Computed values

compound	space group	case	method	remark	result
CoMo$_{3}$	Immm, #71	under uniaxial strain of +1% in the [001] direction	SevenNet-l3i5 (machine-learned potential)	-	energy relative to the unstrained cell 0.540 meV/atom; uniaxial stress, positive in tension 1.171 GPa
Mg$_{3}$InSc$_{4}$Ni$_{2}$	Amm2, #38	-	PBEsol	-	formation energy -0.3 eV/atom
Li$_{2}$PbGeTeS$_{2}$Se	Cm, #8	-	MS2	doubtful: it includes the strain energy of another functional's geometry	formation energy -0.7 eV/atom
BaSrLu$_{2}$Se$_{6}$	Cm, #8	same cell size and shape as BaSrSc$_{2}$Se$_{6}$	r2SCAN	without LO-TO splitting	highest zone-center phonon frequency 227 cm-1
MoIr$_{3}$	P6$_{3}$/mmc, #194	biaxially strained by -0.75% in the (0001) plane	TPSS	-	density of states within about 0.2 eV of the Fermi level 0.589 states/eV per atom
Ga$_{3}$AlAs$_{2}$Bi$_{2}$	P3m1, #156	-	PBEsol	-	volume 27 Å³/atom
Ti3Ru4Cu	Pmmm	-	LDA	doubtful: it includes the strain energy of another functional's geometry	formation energy -0.5 eV/atom
Li$_{5}$PS	P4/mmm, #123	under uniaxial strain of +1.6% in the [001] direction	r2SCAN+D3(BJ)-ATM	-	energy relative to the unstrained cell 0.710 meV/atom; uniaxial stress, positive in tension 1.034 GPa